{"compound": "EtCp adsorbed on Si-terminated NiSi2(111)", "method": "rev-vdW-DF2", "total net Bader charge summed over the adsorbate atoms [e]": -0.55, "work-function difference between the surface with and without the adsorbate, one adsorbate per 1.15 nm² [eV]": -0.34, "highest-frequency harmonic mode of the adsorbate [cm⁻¹]": 3119}
{"compound": "gaseous FeH2(CO)4⁺", "system": "rearranged, cation of: tetracarbonyldihydridoiron", "method": "ωB97M-V//ωB97X-D3(BJ)", "remark": "a ground state's spin is unsure", "multiplicity of the electronic ground state": 4}
{"compound": "amorphous In-Ga-Zn-O (In:Ga:Zn = 1:3:2)", "system": "Zn atom (bonded to 4 O; to 5 O without the defect; 2.56 Å from the defect) at an O vacancy holding one H (charge +1; as H on metal; the missing O was bonded to 2 In, 1 Ga and 1 Zn; nearest metals In at 2.1 Å, In at 2.2 Å, Ga at 2.2 Å, Zn at 2.6 Å and Zn at 3.6 Å)", "method": "r2SCAN", "remark": "not checked against measurements; a learned potential made the glass; without the cell's charged background, about 0.2 eV higher per unit of positive charge; with the core hole its sign may differ", "Zn 1s XPS binding energy shift (initial-state approximation) referenced to the mean of all Zn sites in the defect-free film [eV]": 0.23, "ΔEB(Zn 1s, initial state) with respect to the same site in the defect-free cell [eV]": 0.29}
{"compound": "polar o-phase (Pca21) HfO2 (111) film with 5 layers of metal ions and vacuum on both sides", "system": "polar axis c, with 1 H2O taken up on each face per 45 Å² cell", "method": "r2SCAN+rVV10", "remark": "not checked against measurements", "⟨M–O⟩ bond length of 2-coordinated O at the negative polar (P⁻) termination [Å]": 1.99, "avg. O Bader charge (bound to 2 cations, negative polar face) [e]": -1.26, "⟨M–O⟩ bond length of 3-coordinated O at the negative polar (P⁻) termination [Å]": 2.12, "avg. O Bader charge (bound to 3 cations, negative polar face) [e]": -1.32, "⟨M–O⟩ bond length of 4-coordinated O at the negative polar (P⁻) termination [Å]": 2.18, "avg. O Bader charge (bound to 4 cations, negative polar face) [e]": -1.33}
{"compound": "Mn(CO)5⁺ formation from gas-phase MnI(CO)5 (e⁻ + MnI(CO)5 → Mn(CO)5⁺ + I + 2e⁻)", "method": "B2GP-PLYP-D3(BJ)//ωB97X-D3(BJ)", "remark": "not checked against measurements", "thermochemical threshold at 0 K [eV]": 10.25}
{"compound": "a-InZnO (In:Zn = 1:2)", "system": "O atom (of a hydroxyl; neighbours In at 2.24 Å (which has 6 O), In at 2.26 Å (6 O), In at 2.28 Å (3 O); H at 1.005 Å; 1.0 Å from the defect) at interstitial H (charge -1; as a hydroxyl; nearest metals In at 2.6 Å, Zn at 2.7 Å, In at 2.8 Å, Zn at 2.8 Å and Zn at 2.9 Å)", "method": "HSE06 on r2SCAN geometries", "remark": "such values missed their lab check; a learned potential made the glass; metals trap two of the electrons, and in HSE06 such forms are almost never as stable as charge +1; includes a lasting rearrangement of the glass", "NQCC C_Q for ¹⁷O [MHz]": -4.06, "EFG asymmetry parameter η": 0.27}
{"compound": "reaction TaBr5* + Al* → TaBr4* + AlBr* on Al-terminated Al3Ta(110)", "method": "r2SCAN+rVV10//rev-vdW-DF2", "remark": "the same calculation in rev-vdW-DF2 missed its lab check; the saddle has no imaginary mode on a rigid slab; a lower path, on which other bonds change too, may exist; further bonds break past the saddle", "E_act vs. separately adsorbed reactants [eV]": 0.79}
{"compound": "anatase TiO2", "system": "(100) film at +2% biaxial strain, space group Imma, the ideal anatase cell's axes, single domain at 0 K and fixed strain", "method": "r2SCAN+rVV10 with PBEsol's Born charges and ε∞", "remark": "this method missed its lab check", "relative permittivity normal to the film between −1 and +1 MV/cm": 48.7, "P_ind normal to the film (E = 1 MV/cm) [μC/cm²]": 4.22, "stored energy density at an out-of-plane field of 1 MV/cm [J/cm³]": 2.11}
{"compound": "Mo (bcc) grain boundary (Σ3, twist, (110) plane) with Cu solute", "system": "substituting on the most open Mo site, one solute atom per 0.84 nm²", "method": "r2SCAN", "remark": "this method missed its lab check", "segregation energy ΔE_seg from a bulk Mo substitutional site (negative if bound) [eV]": -0.02}
{"compound": "quartz (silica)", "space_group": "P3221", "system": "C substituting for O, charge +2", "method": "r2SCAN", "remark": "such values missed their lab check", "O 1s initial-state CLS (binding-energy scale, perfect-crystal reference) of one atom at a distance of 3.5 Å from the defect centre [eV]": 2.01, "initial-state O 1s core-level binding-energy shift relative to the perfect crystal, averaged over 2 atoms 3.8 Å from the defect center [eV]": 1.75}
{"compound": "rutile TiO2 with 1 Al for Ti and 1 Cl for O in 16 formula units", "system": "lowest arrangement found, stress-free, space group Cm, the ideal rutile cell's axes a ≤ b", "method": "LDA", "remark": "the same calculation in r2SCAN+rVV10 missed its lab check; the rutile cell can't hold a distortion that may lower it; the cell is polar, so this may be a frozen ferroelectric's response; undoped rutile TiO2 comes out much too soft", "frequency of the soft mode polarized along a [cm⁻¹]": 36, "soft phonon frequency for polarization along b [cm⁻¹]": 36, "soft-mode frequency along the c axis [cm⁻¹]": 36, "relative weight of the soft mode in the phonon part of the permittivity (E ∥ a)": 0.47, "soft-mode dielectric strength normalised to the sum over all polar phonons (E ∥ b)": 0.47, "soft-mode share of the c-axis lattice permittivity": 0.74}
{"compound": "AlN glass", "system": "reaction Al-N + H2 → Al-H + H-N of one molecule with one Al-N bond, at one 2.09 Å bond picked for a low transition state, with the attacked Al bonded to 4 N, and the leaving N to 4 Al at angles of 107°, 107° and 130° to the bond", "method": "r2SCAN+rVV10", "remark": "this method missed its lab check on reaction energies; a learned potential made the glass; other bonds change too; the search is unsure in glasses with a metal; the molecule falls apart with no barrier", "ΔEr with respect to the isolated gas molecule and the empty glass host (exothermic if < 0) [eV]": 0.01}
{"compound": "CsAuCl3", "space_group": "Pm-3m", "system": "r2SCAN structure", "method": "LAK", "remark": "without dispersion, so weakly bound layers or chains may lie too far apart", "areal ballistic conductance for transport normal to the (001) plane [×10¹⁵ S/m²]": 0.211, "areal ballistic conductance for transport normal to the (110) plane [×10¹⁵ S/m²]": 0.248, "areal ballistic conductance for transport normal to the (111) plane [×10¹⁵ S/m²]": 0.257}
{"compound": "electron-impact ion-pair formation from gas-phase GaH2Br giving GaHBr⁺ and H⁻", "method": "r2SCAN-D4//ωB97X-D3(BJ)", "remark": "not checked against measurements", "thermochemical threshold at 0 K [eV]": 10.01}
{"compound": "Rh(CO)2 adsorbed on Rh(111) precovered with 9.9 O per nm²", "system": "1.01 nm² cell", "method": "rev-vdW-DF2", "remark": "the search may have missed a lower arrangement of the layer", "total net Bader charge summed over the adsorbate atoms [e]": 0.67, "work function shift upon adsorption [eV]": -0.69, "highest-frequency harmonic mode of the adsorbate [cm⁻¹]": 2079}
{"compound": "Nb3Sb", "space_group": "Pm-3n", "system": "r2SCAN structure", "method": "r2SCAN+SOC + Boltzmann transport with a constant relaxation time", "remark": "the same calculation in r2SCAN missed its lab check on Hall coefficients for a constant mean free path; the mean Hall coefficient's sign depends on the scattering that is assumed", "295 K ordinary Hall coeff. (low field, − for electrons, + for holes) [×10⁻¹⁰ m³/C]": 1.56}